Computed values

RuH3 in Pm-3m, no. 221, using the FeH3 cell parameters by rMS-RPBEl => density of states within about 0.2 eV of the Fermi level 0.240 states/eV per atom, mean Fermi velocity 7.780 10⁵ m/s
dicobalt phosphide in I4/mmm, no. 139 by PBEsol+DMFT => largest lasting moment of a d shell in the paramagnet 0.086 μB, largest instantaneous moment of a d shell 1.356 μB, mass enhancement of the quasiparticles 1.381
CoCu3Al6 in P3m1, no. 156 by hybrid DFT (HSE06) => computed band gap 0.00 eV
MgTaAg6 in P4/mmm, no. 123 by DFT (PBEsol) => bulk modulus 116 GPa
In7Sn5 in Pmm2 by DFT (PBEsol) => computed band gap 0.00 eV
CoNi3In2 in Cm, no. 8 by DFT (r2SCAN) => density of states within about 0.4 eV of the Fermi level 0.778 states/eV per atom, spin polarisation near the Fermi level -33.77 %, largest spin moment on one atom 1.650 μB
LiTaO2 in R3m, no. 160 by SevenNet-l3i5 (machine-learned potential) => elastic constant C44 6.08 GPa, Poisson's ratio (Hill average) 0.394
Ba3SnS4 in Pmm2 by SevenNet-0 (machine-learned potential) => lowest optical phonon at the zone centre (negative if imaginary) 34.23 cm⁻¹